Calculated properties

With LDA, we obtain for defective CaTiO₃ in the perovskite structure with 1 O vacancy and 2 Ti-site Er per 8 f.u. (lowest-energy configuration found, zero stress, space group P1, pseudocubic axes with a ≤ b ≤ c) (remark: not checked against measurements; includes local shifts around the defects) an average Ti polar off-centering along a of 0.064 Å, an average polar displacement of Ti along b of 0.020 Å and an average Ti polar off-centering along c of 0.092 Å.